DFT results

compound & symmetry & theory & result & measured \\
\hline
FeSO₄·2H₂O & Pccn & r2SCAN+U shifted to the HSE06 gap & refractive index in the long-wavelength limit 1.62; electronic dielectric constant 2.62; refractive index at a wavelength of 589 nm 1.63; zero-frequency electronic birefringence Δn(0) 0.021; Δn(589 nm) 0.022; Vd 63 & - \\
Tl3AgTe2 & P21/c & r2SCAN+rVV10 shifted to the HSE06 gap & refractive index in the long-wavelength limit 3.90; electronic dielectric constant 15.2; refractive index at a wavelength of 589 nm 4.80; zero-frequency electronic birefringence Δn(0) 0.133; Δn(589 nm) 0.934; photon energy at which the direct absorption coefficient reaches 1 μm⁻¹ 1.25 eV & - \\
Cs₂LiMnCl₆ & C2/m & r2SCAN+U+rVV10 shifted to the HSE06 gap & refractive index in the long-wavelength limit 1.84; electronic dielectric constant 3.38; refractive index at a wavelength of 589 nm 1.73; zero-frequency electronic birefringence Δn(0) 0.132; Δn(589 nm) 0.413; photon energy at which the direct absorption coefficient reaches 1 μm⁻¹ 1.75 eV & - \\
Bi2O3 & R-3c & r2SCAN shifted to the HSE06 gap & refractive index in the long-wavelength limit 2.47; electronic dielectric constant 6.08; refractive index at a wavelength of 589 nm 2.60; zero-frequency electronic birefringence Δn(0) 0.015; Δn(589 nm) 0.035; Vd 15 & Bi2O3 (monoclinic, P21/c): refractive index = 2.45 (at 589 nm, only one index listed) \\